InGaZnO4 (amorphous, low density, 5.24 g/cm³), O vacancy (charge +1; the missing O was bonded to 2 Ga and 1 Zn; nearest metals Ga at 1.8 Å, Zn at 2.1 Å, Ga at 2.5 Å, In at 3.4 Å and In at 3.7 Å) / LAK on r2SCAN geometries (remark: not checked against measurements; a learned potential made the glass; this form is never the stable one in HSE06) / standard deviation of the whole ESR pattern from In, Ga and H hyperfine splittings 141.1 mT / standard deviation of the whole ESR pattern from In, Ga and H hyperfine splittings (without the nucleus that adds most) 7.7 mT / participation ratio of the spin (as a share of a cell of about 170 atoms) 0.029
amorphous In-Ga-Zn oxide (In:Ga:Zn = 1:2:1), O vacancy (charge +1; the missing O was bonded to 1 In, 2 Ga and 1 Zn; nearest metals Ga at 1.8 Å, In at 2.4 Å, Ga at 2.4 Å, Zn at 2.4 Å and Ga at 3.5 Å) / r2SCAN meta-GGA (remark: not checked against measurements; a learned potential made the glass; this form is never the stable one in HSE06) / standard deviation of the whole ESR pattern from In, Ga and H hyperfine splittings 84.1 mT / standard deviation of the whole ESR pattern from In, Ga and H hyperfine splittings (without the nucleus that adds most) 14.2 mT / participation ratio of the spin (as a share of a cell of about 170 atoms) 0.034
amorphous In-Zn oxide (In:Zn = 1:2), interstitial H (charge 0; as H on metal; nearest metals Zn at 1.7 Å, Zn at 1.8 Å, Zn at 2.9 Å, In at 3.1 Å and Zn at 3.2 Å) / r2SCAN meta-GGA (remark: not checked against measurements; a learned potential made the glass; this form is never the stable one in HSE06) / standard deviation of the whole ESR pattern from In, Ga and H hyperfine splittings 13.3 mT / standard deviation of the whole ESR pattern from In, Ga and H hyperfine splittings (without the nucleus that adds most) 9.7 mT / participation ratio of the spin (as a share of a cell of about 160 atoms) 0.062
amorphous In-Ga-Zn oxide (In:Ga:Zn = 1:4:1), O vacancy (charge +1; the missing O was bonded to 3 Ga; nearest metals Ga at 1.8 Å, Ga at 2.0 Å, Ga at 2.2 Å, Ga at 3.1 Å and Zn at 3.1 Å) / HSE06 on r2SCAN geometries (remark: not checked against measurements; a learned potential made the glass; it may ionize in a larger cell; this form is never the stable one in HSE06) / standard deviation of the whole ESR pattern from In, Ga and H hyperfine splittings 98.7 mT / standard deviation of the whole ESR pattern from In, Ga and H hyperfine splittings (without the nucleus that adds most) 22.9 mT / participation ratio of the spin (as a share of a cell of about 170 atoms) 0.036
amorphous oxide with a metal composition of In:Ga:Zn = 1:1:2, interstitial H (charge 0; with a neutral H atom or a hole on O) / LAK on r2SCAN geometries (remark: not checked against measurements; a learned potential made the glass; such forms are almost never the stable ones; some sites aren't minima in HSE06; most sites ionize in HSE06) / standard deviation of the whole ESR pattern from In, Ga and H hyperfine splittings (mean over 10 sites) 17.0 mT / standard deviation of the whole ESR pattern from In, Ga and H hyperfine splittings (lowest of 10 sites) 12.2 mT / standard deviation of the whole ESR pattern from In, Ga and H hyperfine splittings (highest of 10 sites) 21.5 mT / scatter (1σ) of the standard deviation of the whole ESR pattern from In, Ga and H hyperfine splittings (over 10 sites) 3.3 mT
amorphous Ga-Zn oxide (Ga:Zn = 1:2), O vacancy holding one H (charge 0; as H on metal; the missing O was bonded to 1 Ga and 3 Zn; nearest metals Ga at 2.0 Å, Zn at 2.0 Å, Zn at 2.3 Å, Zn at 2.6 Å and Ga at 3.5 Å) / HSE06 on r2SCAN geometries (remark: not checked against measurements; a learned potential made the glass; this form is never the stable one in HSE06) / standard deviation of the whole ESR pattern from In, Ga and H hyperfine splittings 128.4 mT / standard deviation of the whole ESR pattern from In, Ga and H hyperfine splittings (without the nucleus that adds most) 1.9 mT / participation ratio of the spin (as a share of a cell of about 160 atoms) 0.023
amorphous Ga-Zn-O with Ga:Zn = 1:1, O vacancy (charge +1; the missing O was bonded to 2 Ga and 2 Zn; nearest metals Ga at 1.8 Å, Ga at 1.8 Å, Zn at 2.3 Å, Zn at 2.4 Å and Zn at 3.5 Å) / HSE06 on r2SCAN geometries (remark: not checked against measurements; a learned potential made the glass; this form is never the stable one in HSE06) / standard deviation of the whole ESR pattern from In, Ga and H hyperfine splittings 80.1 mT / standard deviation of the whole ESR pattern from In, Ga and H hyperfine splittings (without the nucleus that adds most) 7.9 mT / participation ratio of the spin (as a share of a cell of about 160 atoms) 0.037
amorphous oxide with a metal composition of In:Ga:Zn = 2:3:1, interstitial H (charge 0; as H on metal; nearest metals Zn at 1.8 Å, Ga at 2.2 Å, In at 2.5 Å, Ga at 3.2 Å and Ga at 3.4 Å) / LAK on r2SCAN geometries (remark: not checked against measurements; a learned potential made the glass; the structure isn't a minimum in HSE06; this form is never the stable one in HSE06) / standard deviation of the whole ESR pattern from In, Ga and H hyperfine splittings 21.0 mT / standard deviation of the whole ESR pattern from In, Ga and H hyperfine splittings (without the nucleus that adds most) 15.2 mT / participation ratio of the spin (as a share of a cell of about 170 atoms) 0.024
amorphous In-Zn-O with In:Zn = 1:1, interstitial H (charge 0; as H on metal; nearest metals Zn at 1.7 Å, Zn at 1.8 Å, In at 3.0 Å, In at 3.1 Å and Zn at 3.2 Å) / r2SCAN meta-GGA (remark: not checked against measurements; a learned potential made the glass; the structure isn't a minimum in HSE06; this form is never the stable one in HSE06) / standard deviation of the whole ESR pattern from In, Ga and H hyperfine splittings 14.9 mT / standard deviation of the whole ESR pattern from In, Ga and H hyperfine splittings (without the nucleus that adds most) 8.4 mT / participation ratio of the spin (as a share of a cell of about 160 atoms) 0.051
amorphous In-Ga-O with In:Ga = 1:1, O vacancy holding one H (charge 0; as H on metal; the missing O was bonded to 3 In and 1 Ga; nearest metals In at 1.6 Å, Ga at 2.2 Å, In at 2.3 Å, In at 3.3 Å and Ga at 3.6 Å) / LAK on r2SCAN geometries (remark: not checked against measurements; a learned potential made the glass; this form is never the stable one in HSE06) / standard deviation of the whole ESR pattern from In, Ga and H hyperfine splittings 354.0 mT / standard deviation of the whole ESR pattern from In, Ga and H hyperfine splittings (without the nucleus that adds most) 67.7 mT / participation ratio of the spin (as a share of a cell of about 180 atoms) 0.039
amorphous oxide with a metal composition of In:Ga:Zn = 1:3:6, O vacancy holding one H (charge 0; as H on metal; the missing O was bonded to 1 Ga and 3 Zn; nearest metals Ga at 1.8 Å, Zn at 1.9 Å, Zn at 2.2 Å, Zn at 2.7 Å and Zn at 3.3 Å) / HSE06 on r2SCAN geometries (remark: not checked against measurements; a learned potential made the glass; this form is never the stable one in HSE06) / standard deviation of the whole ESR pattern from In, Ga and H hyperfine splittings 102.2 mT / standard deviation of the whole ESR pattern from In, Ga and H hyperfine splittings (without the nucleus that adds most) 4.7 mT / participation ratio of the spin (as a share of a cell of about 150 atoms) 0.032
amorphous Ga2O3, O vacancy (charge +1; the missing O was bonded to 3 Ga; nearest metals Ga at 1.5 Å, Ga at 1.8 Å, Ga at 2.3 Å, Ga at 3.2 Å and Ga at 3.3 Å) / HSE06 on r2SCAN geometries (remark: not checked against measurements; a learned potential made the glass; this form is never the stable one in HSE06) / standard deviation of the whole ESR pattern from In, Ga and H hyperfine splittings 54.8 mT / standard deviation of the whole ESR pattern from In, Ga and H hyperfine splittings (without the nucleus that adds most) 30.2 mT / participation ratio of the spin (as a share of a cell of about 180 atoms) 0.038
amorphous In-Zn-O with In:Zn = 1:3, interstitial H (charge 0; as H on metal; nearest metals Zn at 1.6 Å, Zn at 1.7 Å, Zn at 2.8 Å, In at 2.9 Å and Zn at 3.4 Å) / r2SCAN meta-GGA (remark: not checked against measurements; a learned potential made the glass; the structure isn't a minimum in HSE06; this form is never the stable one in HSE06) / standard deviation of the whole ESR pattern from In, Ga and H hyperfine splittings 9.0 mT / standard deviation of the whole ESR pattern from In, Ga and H hyperfine splittings (without the nucleus that adds most) 7.0 mT / participation ratio of the spin (as a share of a cell of about 150 atoms) 0.086
amorphous In-Ga-Zn oxide (In:Ga:Zn = 1:3:2), interstitial H (charge 0; as H on metal; nearest metals Zn at 1.6 Å, In at 2.2 Å, Ga at 2.5 Å, Ga at 3.1 Å and Ga at 3.2 Å) / r2SCAN meta-GGA (remark: not checked against measurements; a learned potential made the glass; the structure isn't a minimum in HSE06; this form is never the stable one in HSE06) / standard deviation of the whole ESR pattern from In, Ga and H hyperfine splittings 7.7 mT / standard deviation of the whole ESR pattern from In, Ga and H hyperfine splittings (without the nucleus that adds most) 5.0 mT / participation ratio of the spin (as a share of a cell of about 170 atoms) 0.080
amorphous oxide with a metal composition of In:Ga:Zn = 3:1:1, O vacancy holding one H (charge 0; as H on metal; the missing O was bonded to 3 In; nearest metals In at 1.9 Å, In at 2.1 Å, In at 2.5 Å, Zn at 2.6 Å and In at 3.6 Å) / LAK on r2SCAN geometries (remark: not checked against measurements; a learned potential made the glass; this form is never the stable one in HSE06) / standard deviation of the whole ESR pattern from In, Ga and H hyperfine splittings 311.0 mT / standard deviation of the whole ESR pattern from In, Ga and H hyperfine splittings (without the nucleus that adds most) 173.0 mT / participation ratio of the spin (as a share of a cell of about 170 atoms) 0.046
amorphous In-Ga-O with In:Ga = 1:5, interstitial H (charge 0; with a neutral H atom or a hole on O) / HSE06 on r2SCAN geometries (remark: not checked against measurements; a learned potential made the glass; such forms are almost never the stable ones; most sites aren't minima in HSE06) / standard deviation of the whole ESR pattern from In, Ga and H hyperfine splittings (mean over 5 sites) 23.3 mT / standard deviation of the whole ESR pattern from In, Ga and H hyperfine splittings (lowest of 5 sites) 21.0 mT / standard deviation of the whole ESR pattern from In, Ga and H hyperfine splittings (highest of 5 sites) 24.7 mT / scatter (1σ) of the standard deviation of the whole ESR pattern from In, Ga and H hyperfine splittings (over 5 sites) 1.5 mT
amorphous oxide with a metal composition of In:Ga:Zn = 1:1:4, O vacancy (charge +1; the missing O was bonded to 1 In and 2 Zn; nearest metals Zn at 1.8 Å, In at 1.9 Å, Zn at 1.9 Å, Zn at 2.9 Å and In at 3.0 Å) / r2SCAN meta-GGA (remark: not checked against measurements; a learned potential made the glass; this form is never the stable one in HSE06) / standard deviation of the whole ESR pattern from In, Ga and H hyperfine splittings 119.4 mT / standard deviation of the whole ESR pattern from In, Ga and H hyperfine splittings (without the nucleus that adds most) 3.0 mT / participation ratio of the spin (as a share of a cell of about 160 atoms) 0.079
amorphous oxide with a metal composition of In:Ga:Zn = 2:1:3, O vacancy (charge +1; the missing O was bonded to 1 In, 1 Ga and 2 Zn; nearest metals Ga at 1.8 Å, Zn at 2.2 Å, Zn at 2.3 Å, In at 2.5 Å and Zn at 3.5 Å) / LAK on r2SCAN geometries (remark: not checked against measurements; a learned potential made the glass; this form is never the stable one in HSE06) / standard deviation of the whole ESR pattern from In, Ga and H hyperfine splittings 59.5 mT / standard deviation of the whole ESR pattern from In, Ga and H hyperfine splittings (without the nucleus that adds most) 7.2 mT / participation ratio of the spin (as a share of a cell of about 160 atoms) 0.053